Computed values

Within DFT-PBE, ordered Ge₀.₇₅Si₀.₂₅O₂ (P2) (shear strain of +3% between the [001] and [010] directions) is found to have a calculated smallest valence-to-conduction band gap at the same k-point of 2.108 eV.
Within DFT-PBE, Ba₆GeN₂Te (P6̄m2) (under biaxial strain of +1% in the (0001) plane) is found to have a relative change in the (0001) interplanar spacing of -0.138 %.
HfZrI₄Cl₄ (P2) was studied in DFT (LDA), where its atomic volume equals 29.7 A^3/atom.
Within DFT-PBE, W₂MoS₉ (Cmmm) (1.5 GPa) is found to have a longest S bond length in the first coordination shell of 2.350 angstrom and a ΔV/V of -2.078 %.